Simulation summary

Ta$_6$MoIr (space group I4/mmm, tetragonal) was studied in r²SCAN, where its shortest Ta–Ir bond length equals 2.78 Å, its shortest Ta–Mo bond length equals 2.78 Å and its shortest Ta–Ta bond length equals 2.83 Å.
Er$_5$CoSb$_2$ (space group Pnma, orthorhombic) was studied in r2SCAN+rVV10, where its formation energy from the elements equals -0.8 eV atom⁻¹.